Computed values

| Formula | Symmetry | System | Method | Result |
|---|---|---|---|---|
| FeNb5O14 | P-1 | - | DFT-HSE06 | calculated minimum direct band gap 3.36 eV |
| VMo2S4 | C2/m | - | DFT-r2SCAN | largest atom-resolved magnetic moment 2.12 μB; μ_0M_s 0.00 T; E(lowest non-FM order) − E(FM) -177 meV per magnetic atom |
| ThTi6N2 | P21212 | - | DFT-r2SCAN | density 6.45 g/cm³; energy above the lowest-energy combination of other phases 26 meV/atom; cohesive energy 5.79 eV per atom; N(EF) 0.60 per eV per atom |
| BaLaTaO5 | Pnma | without spin polarization | DFT-r2SCAN | mean atomic volume 16 A^3/atom |
| TlPr2MnTe5 | C2/m | - | DFT-r2SCAN | E_f -1.1 eV per atom |
| CaSiP2 | I-42d | - | DFT-r2SCAN | magnetization M 0.0 μB per atom |
| LuVBi2 | P2_1/m | - | r2SCAN+rVV10 | mean atomic volume 27 A^3/atom |
| Cu3In3Ga2P2S6 | P-42c | - | DFT-HSE06 | calculated minimum direct band gap 1.63 eV |